With r²SCAN+rVV10, we obtain for Na3Mg2SbO6 in C2/m a computed electronic band gap of 4.1 eV. With r²SCAN+rVV10, we obtain for ordered Hg0.4Cd0.6 in P-3m1 a computed electronic band gap of 0.0 eV. Calculations on Mg3Hf3Pd2 in P4/mmm with DFT (PBEsol) yield a computed electronic band gap of 0.0 eV. Calculations on LaAgSi in P-6m2 with DFT (r2SCAN) yield a computed electronic band gap of 0.0 eV. With DFT (r2SCAN), we obtain for Ca2Pd2Cd in Immm a computed electronic band gap of 0.0 eV. Calculations on TlCuIn2Se4 in R3m with DFT (r2SCAN) yield a computed electronic band gap of 0.1 eV. Calculations on BaAg in Pnma with DFT (r2SCAN) yield a computed electronic band gap of 0.0 eV. With hybrid DFT (HSE06), we obtain for Sr2SiSe4 in P21/m a computed electronic band gap of 3.1 eV. Experimentally, Ga0.25Al0.75As (alloy, F-43m) has a band gap of 2.0 eV (300 K, indirect, Schottky barrier photoresponse). With DD-r²SCANH with spin-orbit coupling, we obtain for ordered Ga0.25Al0.75As in P3m1 a computed electronic band gap of 2.2 eV. Calculations on ZrVAs in P-62m with DFT (r2SCAN) yield a computed electronic band gap of 0.0 eV. With hybrid DFT (HSE06), we obtain for TlYO2(NO3)2 in P2/c a computed electronic band gap of 2.9 eV. Calculations on Ni2RhPt2 in I4mm with DFT (r2SCAN) yield a computed electronic band gap of 0.0 eV. Calculations on CrTiO5 in P4/n with hybrid DFT (HSE06) yield a computed electronic band gap of 2.5 eV. Calculations on HgF2 in P-3m1 with hybrid DFT (HSE06) yield a computed electronic band gap of 2.6 eV. Calculations on BiCdSe2Br in Pnma with HSE06+D3 yield a computed electronic band gap of 2.3 eV. Calculations on BaZnBr4 in P212121 with r²SCAN+rVV10 yield a computed electronic band gap of 4.4 eV. With hybrid DFT (HSE06), we obtain for Ba3Ti2SnO9 in P-3m1 a computed electronic band gap of 4.1 eV. Calculations on TlCaCl3 (thallium calcium chloride) in Pnma with DD-r²SCANH with spin-orbit coupling yield a computed electronic band gap of 6.4 eV. Calculations on Ag9GaTe2S4 in P213 with hybrid DFT (HSE06) yield a computed electronic band gap of 1.1 eV. Calculations on MgI2 (magnesium iodide) in P42/nmc with DD-RSH-CAM with spin-orbit coupling yield a computed electronic band gap of 5.4 eV. With DFT (PBEsol), we obtain for Ti2W2Al2C5 in P-6m2 a computed electronic band gap of 0.0 eV. With hybrid DFT (HSE06), we obtain for GaAlS3 in R-3m a computed electronic band gap of 2.8 eV. Calculations on SrAgBi in P63/mmc with DFT (PBEsol) yield a computed electronic band gap of 0.0 eV. With hybrid DFT (HSE06), we obtain for CdSc2O4 in Fd-3m a computed electronic band gap of 4.5 eV. Calculations on Cu2ZnO2 in I4/mmm with hybrid DFT (HSE06) yield a computed electronic band gap of 2.4 eV. Calculations on HgZn2F6 in P-31m with hybrid DFT (HSE06) yield a computed electronic band gap of 4.1 eV. With hybrid DFT (HSE06), we obtain for Na3TlI4 in I4/mmm a computed electronic band gap of 3.0 eV. Calculations on CuBe2GaSe4 in I-42m with HSE06+D3 yield a computed electronic band gap of 2.7 eV. With DFT (r2SCAN), we obtain for Na2PtH6 in Fm-3m a computed electronic band gap of 4.0 eV. Calculations on Rb2ThF6 in P-62m with hybrid DFT (HSE06) yield a computed electronic band gap of 8.7 eV. With hybrid DFT (HSE06), we obtain for Rb9I7 in Fm-3m a computed electronic band gap of 1.1 eV. With optB86b-vdW, we obtain for Sc2SiI2 in R-3m a computed electronic band gap of 0.0 eV.